{"formula": "Mo₂Zn", "case": "thin film exposing the (10-10) face, ~12 Å slab cut parallel to the {211} planes of the cubic parent structure", "xc": "PBEsol", "work function [eV]": 4.00}
{"formula": "Ca2PtP", "case": "(010) film, about 9 Å thick (on the ordered crystal's own axes)", "xc": "HISS", "remark": "doubtful: this k-mesh is coarse for a metal", "work function [eV]": 3.01}
{"formula": "RhAg2F8", "sg": "C2/m", "case": "(100) surface, 4.8 Å film", "xc": "HISS", "remark": "doubtful: this k-mesh is coarse for a metal", "work function [eV]": 7.88}
{"formula": "Ti₂ZrMoSe₈", "case": "Sb atom occupying a Se lattice site (next to 1 Mo and 2 Ti) in a sheet, 1 in every 16 substituted", "xc": "r2SCAN+D3(BJ)-ATM", "remark": "doubtful", "work function [eV]": 5.53}
{"formula": "ZrCoGe", "sg": "P4/nmm", "case": "(001) surface, 6.4 Å film", "xc": "r2SCAN+SOC", "work function [eV]": 2.82}
{"formula": "ScZr₂Co", "case": "thin film exposing the (100) face, thickness ≈ 9 Å, indices referred to the ordered cell", "xc": "LDA", "work function [eV]": 3.78}
{"formula": "WIr₂Ga", "case": "thin film exposing the (110) face, ca. 10 Å thick, outermost gallium exchanged for aluminum", "xc": "PBEsol", "work function [eV]": 4.87}
{"formula": "(110) tetragonal Ni₄Cu₅ surface", "sg": "No. 139", "case": "10.5 Å slab", "xc": "r2SCAN+rVV10", "work function [eV]": 4.82}
{"formula": "La2InGe", "sg": "Amm2", "case": "(010) surface, 13.9 Å film", "xc": "HISS", "work function [eV]": 3.19}
{"formula": "(11-20) trigonal Ru₃Pt₂Ni surface", "sg": "No. 156", "case": "8.1 Å slab", "xc": "HSE06", "work function [eV]": 4.83}
{"formula": "(100) tetragonal SrAg₄ surface", "sg": "No. 139", "case": "6.4 Å slab", "xc": "HSE06", "work function [eV]": 3.47}
{"formula": "(11-20) rhombohedral Pt₂CuZn surface", "sg": "No. 166", "case": "6.9 Å slab", "xc": "HSE06", "work function [eV]": 4.62}